Compound  Symmetry  Case  Method  DOS near E$_F$ (about ±0.2 eV) [states/eV per atom]  Average Fermi velocity [10⁵ m/s]
VPtGeSi  No. 99  on the lattice of PtNiGeSi  DFT (r2SCAN)  0.652  2.986